LiGaC (F-43m) | PET-OMAD-S (machine-learned potential) (remark: without LO-TO splitting) | top zone-centre optical mode: 535 1/cm
Li4SrS2Br2 (P4/mmm) | SevenNet-0+D3(BJ) (machine-learned potential) (remark: without LO-TO splitting) | top zone-centre optical mode: 454 1/cm
Au1 Pt1 (P-6m2, No. 187), +2.25% biaxial strain in the (0001) plane | EAM (force field) (remark: doubtful: it relaxed to a cell whose proportions differ from the given one's by over 8%; without LO-TO splitting) | top zone-centre optical mode: 145 1/cm
Cl4 Hf1 I4 Zr1 (P2, No. 3) | PBE+D3(BJ) (remark: without LO-TO splitting) | top zone-centre optical mode: 360 1/cm
HfNb4C2N3 (R3m) | PET-MAD-S 1.6 (machine-learned potential) (remark: without LO-TO splitting) | top zone-centre optical mode: 621 1/cm
cubic K2SnBr6, -1.5% biaxial strain in the (110) plane | PET-MAD-S 1.6 (machine-learned potential) (remark: without LO-TO splitting) | top zone-centre optical mode: 221 1/cm
Al1 Ga1 P1 Sb1 (Pmm2, No. 25) | DFT-PBE (remark: without LO-TO splitting) | top zone-centre optical mode: 384 1/cm
Au1 In3 (Pm-3n, No. 223) | PET-OMat-S (machine-learned potential) (remark: without LO-TO splitting) | top zone-centre optical mode: 182 1/cm